Simulation summary

Pb3MgZnTe5 (R3m) by PET-OMat-S (machine-learned potential) → atomic volume 31.3 A^3/atom
MgCd2HgS4 (I-42m), +0.5% biaxial strain in the (001) plane by r2SCAN meta-GGA → unit-cell parameter a 5.855 Å, unit-cell parameter c 11.61 Å, mass density 4.824 g cm⁻³, average nearest-neighbour interatomic distance 2.490 Å, minimum first-shell distance around Hg 2.575 Å, maximum distance from Hg to its first-shell neighbors 2.575 Å
calcium orthogermanate (Ca2GeO4) (Fddd), in the Sr2GeO4 lattice by r2SCAN+D3(BJ) → theoretical electronic band gap 3.82 eV
CdHgS2 (P-4m2), pressurized to 4 GPa by r2SCAN-L → theoretical direct band gap 0.521 eV
K2CaHfS4 (P2/m) by optB86b-vdW → atomic volume 24.1 A^3/atom
Zn5Se4Te (I-4m2), +1% equibiaxial strain in (100) by HSEsol → theoretical electronic band gap 1.88 eV
CuAl3As2Te2 (P-4m2) by GGA-PBEsol → lowest Γ-point phonon frequency excluding acoustic modes (imaginary reported as negative) 49.86 1/cm
CuGa3P2S2 (P-4m2) by GGA-PBEsol → atomic volume 19.2 A^3/atom
Pb4Zn2Se3Te3 (Cm) by GGA-PBEsol → atomic volume 29.6 A^3/atom
Al5N2As3 (Imm2), on the lattice of Ga5N2As3 by PET-MAD-S 1.6 (machine-learned potential) → lowest Γ-point phonon frequency excluding acoustic modes (imaginary reported as negative) 101.7 1/cm
Cs2K2AuCl3 (P4/mmm) by MACE-MPA-0 (machine-learned potential) → bulk elastic modulus 13 GPa
BeZn2Se3 (Imm2) by r2SCAN meta-GGA → lowest Γ-point phonon frequency excluding acoustic modes (imaginary reported as negative) 74.00 1/cm, average lattice thermal conductivity at 300 K 17.02 W/m-K, orientation-averaged phonon thermal conductivity at 300 K for isotopically pure material 18.34 W/m-K
SrAu2MgGe (Imm2) by PET-MAD-S 1.6 (machine-learned potential) → lowest Γ-point phonon frequency excluding acoustic modes (imaginary reported as negative) 56.41 1/cm
Y3Sc2InN6 (Cmmm) by SG4 → enthalpy of formation -1.44 eV atom⁻¹
GaAlN2 (P3m1) by GGA-PBEsol → atomic volume 10.9 A^3/atom
Sr2Au2ZnSi5 (Amm2), +1% uniaxial strain along [100] by r2SCAN meta-GGA → DOS within ~0.2 eV of E_F 0.346 states/eV per atom, strain energy 0.364 meV per atom, uniaxial stress (+ tensile, − compressive) 0.707 GPa